According to LDA, a Bi substitutional on Mo (Bi_Mo) (next to 6 Se) in MoSeTe (#187) (substitution level 1/8) (remark: doubtful) has a net spin moment of the cell of 0.000 μB and a largest spin moment on one atom of 0.000 μB. According to PBE+D3(BJ), an atomically thin sheet of 3R-niobium diselenide (3L) has a cleavage energy of 0.64 J/m2.